Calculated properties

At the GGA-PBEsol level, ordered AlAs0.25Sb0.75 [P3m1, no. 156] shows an elastic tensor component C33 of 117.9 GPa, an elastic tensor component C44 of 23.88 GPa, a ν_H of 0.277, an empirical-model Hv of 4.493 GPa, a longitudinal sound speed in the polycrystalline material of 4.832 km/s and a polycrystalline shear wave velocity of 2.683 km/s.
According to rVV10, VSn2Se6 [R-3, no. 148] (remark: not the ground state; doubtful) has an elastic tensor component C33 of 40.21 GPa, an elastic tensor component C44 of 7.14 GPa and a ν_H of 0.343.
According to GGA-PBEsol, ZrTiPd [P4/mmm, no. 123] has an elastic tensor component C33 of 163.7 GPa, an elastic tensor component C44 of 76.11 GPa, a ν_H of 0.341, a longitudinal sound speed in the polycrystalline material of 5.221 km/s, a polycrystalline shear wave velocity of 2.568 km/s and a Debye temperature derived from elastic moduli of 330.6 K.
At the r²SCAN level, BaSrSbCl [R3m, no. 160] shows an elastic tensor component C33 of 24.54 GPa, an elastic tensor component C44 of 13.28 GPa, a ν_H of 0.299, a longitudinal sound speed in the polycrystalline material of 2.975 km/s, a polycrystalline shear wave velocity of 1.592 km/s and a Debye temperature derived from elastic moduli of 158.0 K.
According to HISS, Pd9GaSn2 [P4/mmm, no. 123] has an elastic tensor component C33 of 217.7 GPa, an elastic tensor component C44 of 72.52 GPa and a ν_H of 0.352.
According to GGA-PBEsol, BaPtGaSn2 [I4mm, no. 107] has an elastic tensor component C33 of 113.8 GPa, an elastic tensor component C44 of 36.26 GPa and a ν_H of 0.286.
According to r²SCAN, BaNiO2 [P3_121, no. 152] has an elastic tensor component C33 of 138.9 GPa, an elastic tensor component C44 of 41.86 GPa, a largest local spin magnetic moment μ_spin of 1.550 μB, a ν_H of 0.337, a longitudinal sound speed in the polycrystalline material of 4.921 km/s and a polycrystalline shear wave velocity of 2.440 km/s.
At the rVV10 level, ZrSn2Se6 [P-31m, no. 162] (remark: doubtful: it relaxed to a cell whose proportions differ from the given one's by over 8%) shows an elastic tensor component C33 of 33.36 GPa, an elastic tensor component C44 of 7.41 GPa and a ν_H of 0.326.
At the SOGGA level, Sr2AsBr [I4_1/amd, no. 141] shows an elastic tensor component C33 of 49.15 GPa, an elastic tensor component C44 of 15.04 GPa, a highest Γ-point phonon frequency of the simulation cell of 169.5 cm-1, a ν_H of 0.231, a longitudinal sound speed in the polycrystalline material of 3.726 km/s and a polycrystalline shear wave velocity of 2.204 km/s.
At the GGA-PBEsol level, GaSn2As [I-42d] shows an elastic tensor component C33 of 73.22 GPa, an elastic tensor component C44 of 32.64 GPa, a highest Γ-point phonon frequency of the simulation cell of 225.3 cm-1, a ν_H of 0.278, an empirical-model Hv of 3.866 GPa and a longitudinal sound speed in the polycrystalline material of 3.893 km/s.
According to GGA-PBEsol, Ta3MoGa2C2 [P3m1, no. 156] has an elastic tensor component C33 of 307.4 GPa, an elastic tensor component C44 of 155.7 GPa, a ν_H of 0.265, a longitudinal sound speed in the polycrystalline material of 5.449 km/s, a polycrystalline shear wave velocity of 3.080 km/s and a Debye temperature derived from elastic moduli of 425.6 K.
According to N12, Ta4Nb3N7 [P-6m2, no. 187] has an elastic tensor component C33 of 850.6 GPa, an elastic tensor component C44 of 245.4 GPa and a ν_H of 0.203.
At the GGA-PBEsol level, Y3PS2 [P-3m1, no. 164] shows an elastic tensor component C33 of 148.2 GPa, an elastic tensor component C44 of 85.20 GPa, a ν_H of 0.252, a longitudinal sound speed in the polycrystalline material of 6.080 km/s, a polycrystalline shear wave velocity of 3.500 km/s and a Debye temperature derived from elastic moduli of 420.3 K.
According to GGA-PBEsol, ZrPd5Ag2 [I4/mmm] has an elastic tensor component C33 of 217.9 GPa, an elastic tensor component C44 of 90.01 GPa, a ν_H of 0.329, a longitudinal sound speed in the polycrystalline material of 4.822 km/s, a polycrystalline shear wave velocity of 2.435 km/s and a Debye temperature derived from elastic moduli of 325.1 K.
At the GGA-PBEsol level, LaAu2Ag2 [I4/mmm, no. 139] shows an elastic tensor component C33 of 152.5 GPa, an elastic tensor component C44 of 32.73 GPa and a ν_H of 0.379.
At the GGA-PBEsol level, Ta4AuSiC2 [P-6m2, no. 187] shows an elastic tensor component C33 of 339.4 GPa, an elastic tensor component C44 of 131.7 GPa, a ν_H of 0.326, a longitudinal sound speed in the polycrystalline material of 4.996 km/s, a polycrystalline shear wave velocity of 2.538 km/s and a Debye temperature derived from elastic moduli of 351.1 K.
According to GGA-PBEsol, Hf3NbCN2 [I4mm, no. 107] has an elastic tensor component C33 of 423.9 GPa, an elastic tensor component C44 of 126.1 GPa, a ν_H of 0.278, a longitudinal sound speed in the polycrystalline material of 5.739 km/s, a polycrystalline shear wave velocity of 3.184 km/s and a Debye temperature derived from elastic moduli of 449.4 K.
At the r²SCAN level, Nb3CrAl2C2 [P3m1, no. 156] shows an elastic tensor component C33 of 304.7 GPa, an elastic tensor component C44 of 147.9 GPa, a ν_H of 0.233, a longitudinal sound speed in the polycrystalline material of 7.478 km/s, a polycrystalline shear wave velocity of 4.415 km/s and a Debye temperature derived from elastic moduli of 609.0 K.
According to GGA-PBEsol, Ca5Ag [P4/mmm, no. 123] has an elastic tensor component C33 of 27.41 GPa, an elastic tensor component C44 of 13.62 GPa, a ν_H of 0.293, a longitudinal sound speed in the polycrystalline material of 3.833 km/s, a polycrystalline shear wave velocity of 2.073 km/s and a Debye temperature derived from elastic moduli of 211.1 K.
At the GGA-PBEsol level, Zr2PdAl [P4/mmm] shows an elastic tensor component C33 of 198.8 GPa, an elastic tensor component C44 of 84.58 GPa, a ν_H of 0.305, a longitudinal sound speed in the polycrystalline material of 5.277 km/s, a polycrystalline shear wave velocity of 2.792 km/s and a Debye temperature derived from elastic moduli of 353.9 K.
At the GGA-PBEsol level, Y5NiSe4 [I4/m, no. 87] shows an elastic tensor component C33 of 182.9 GPa, an elastic tensor component C44 of 29.88 GPa, a ν_H of 0.274, a longitudinal sound speed in the polycrystalline material of 4.789 km/s, a polycrystalline shear wave velocity of 2.672 km/s and a Debye temperature derived from elastic moduli of 312.4 K.
At the GGA-PBEsol level, Hf2VCN2 [P3m1] shows an elastic tensor component C33 of 466.5 GPa, an elastic tensor component C44 of 203.2 GPa, a ν_H of 0.229, a longitudinal sound speed in the polycrystalline material of 6.599 km/s, a polycrystalline shear wave velocity of 3.915 km/s and a Debye temperature derived from elastic moduli of 586.2 K.
At the GGA-PBEsol level, Ta2NbRu2Cu [P4mm, no. 99] shows an elastic tensor component C33 of 260.7 GPa, an elastic tensor component C44 of 78.31 GPa, a ν_H of 0.360, a longitudinal sound speed in the polycrystalline material of 5.010 km/s, a polycrystalline shear wave velocity of 2.341 km/s and a Debye temperature derived from elastic moduli of 316.0 K.
At the r²SCAN level, In2CrAlO6 [R3, no. 146] shows an elastic tensor component C33 of 253.5 GPa, an elastic tensor component C44 of 101.7 GPa, a largest local spin magnetic moment μ_spin of 2.567 μB and a ν_H of 0.280.